First-principles data

- KPtTl2 (R-3m, rhombohedral): r2SCAN+rVV10 heat of formation -0.16 eV atom⁻¹
- V2OsN (P-6m2): DFT-r2SCAN heat of formation -0.68 eV atom⁻¹
- Heusler Ir2MnAl (Fm-3m): DFT-r2SCAN heat of formation -0.75 eV atom⁻¹
- NaMn2SbTe (P4mm): DFT-r2SCAN heat of formation -0.56 eV atom⁻¹
- CrRuBr6 (P2/m, monoclinic): r2SCAN+U+rVV10 heat of formation -0.70 eV atom⁻¹
- Mn2TeI2 (Cc): DFT-r2SCAN heat of formation -0.64 eV atom⁻¹
- Tl2Cu3GaSe4 (P42/mcm, tetragonal): DFT-r2SCAN heat of formation -0.39 eV atom⁻¹
- B2CS (R3m): DFT-r2SCAN heat of formation -0.10 eV atom⁻¹
- Li4Ba3Sn2N6 (C2/m, monoclinic): r2SCANh heat of formation -0.51 eV atom⁻¹
- Ni3Fe2Te2O12 (C2, monoclinic): DFT-r2SCAN heat of formation -1.22 eV atom⁻¹
- PdSnI6 (P-31c): r2SCAN+rVV10 heat of formation -0.23 eV atom⁻¹
- RbNaS (P4/nmm, tetragonal): DFT-HSE06 heat of formation -1.16 eV atom⁻¹
- Na2TiCl6 (sodium hexachlorotitanate(IV)) (P-31c, trigonal): r2SCAN+U heat of formation -1.88 eV atom⁻¹
- GdAu (Cmcm, orthorhombic): DFT-r2SCAN heat of formation -0.88 eV atom⁻¹
- CaFeO2 (P4/mmm): DFT-PBE heat of formation -1.99 eV atom⁻¹
- CsKFe2S4 (P2/c): DFT-r2SCAN heat of formation -1.06 eV atom⁻¹
- RuRh (P-6m2, hexagonal): DFT-PBE heat of formation 0.03 eV atom⁻¹
- (C4H4N2)(C2I2) (C2/m): r2SCAN+D4 heat of formation 0.31 eV atom⁻¹
- NaFeBr4 (P212121, orthorhombic): r2SCAN+rVV10 heat of formation -1.05 eV atom⁻¹
- K2SbAs3Te2 (P1, triclinic): r2SCAN+rVV10 heat of formation -0.51 eV atom⁻¹
- Cs2CuVS4 (Fddd), no spin: DFT-PBE heat of formation -1.08 eV atom⁻¹
- NaBC5 (Pm, monoclinic): DFT-r2SCAN heat of formation -0.09 eV atom⁻¹
- In2Po2Se (Cc, monoclinic): r2SCAN+rVV10 heat of formation -0.39 eV atom⁻¹
- SrIn2P2 (P63/mmc, hexagonal): DFT-HSE06 heat of formation -0.72 eV atom⁻¹